Calculated properties

compound, symmetry, system, method, result
α-NaFeO2-type NaInO2, R-3m, -, MACE-MPA-0 (machine-learned potential), formation energy -1.8 eV/atom
ZrSi, #65, with the lattice vectors of TiSi, rSCAN, density of states N(E) averaged over approximately E_F ± 0.2 eV 0.318 states/eV per atom
ordered AlP₀.₅As₀.₅, #160, -, PBE+D3(BJ), bulk modulus 78 GPa
ordered In₀.₇₅Ga₀.₂₅H₃, #166, -, LDA, Voigt–Reuss–Hill shear modulus 23.49 GPa; VRH Young's modulus 55.49 GPa; C11 62.36 GPa; C12 13.72 GPa; C13 10.38 GPa; C33 67.56 GPa
Mg5Se2Te3, R3m, -, r2SCAN, formation energy -1.2 eV/atom
PtNi3Si4, Pm, +2.25% shear strain between [100] and [010], LDA, density of states N(E) averaged over approximately E_F ± 0.2 eV 0.272 states/eV per atom; E(ε) − E(0) 2.494 meV atom⁻¹; shear stress τ 2.867 GPa
InBPAs, #160, pressurized to 7.5 GPa, mBJ, computed bandgap 0.0 eV
Ni₂V₂Ta₂B, #119, -, PBE, unit-cell edge length a 8.097 Å; cell parameter along the c axis 11.31 Å